When EtSH adsorbed on amorphous Al2O3 with 7.2 F per nm² (coverage 0.90 per nm², intact) is calculated with rev-vdW-DF2//r2SCAN+rVV10 (remark: not checked against measurements; one small patch, and a learned potential made the glass; the surface is metastable, as it has a lower form; a bond of the surface opens), the adsorption energy E_ads (negative = exothermic) is -1.19 eV.